Ga₄Au₃Cu₄ (P1, no. 1) by r²SCAN => Cu 3d orbital occupancy per atom 9.8, barycentre of the filled part of the Cu 3d band referenced to the Fermi energy -3.04 eV, Au 5d orbital occupancy per atom 9.6, barycentre of the filled part of the Au 5d band referenced to the Fermi energy -5.26 eV, Ga 4s orbital occupancy per atom 1.3, barycentre of the filled part of the Ga 4s band referenced to the Fermi energy -6.65 eV
Mg2NbIn4 (I4/mmm) by r²SCAN => Nb 4d orbital occupancy per atom 4.8, barycentre of the filled part of the Nb 4d band referenced to the Fermi energy -2.11 eV, In 5s orbital occupancy per atom 1.2, barycentre of the filled part of the In 5s band referenced to the Fermi energy -6.20 eV, In 5p orbital occupancy per atom 2.4, barycentre of the filled part of the In 5p band referenced to the Fermi energy -3.32 eV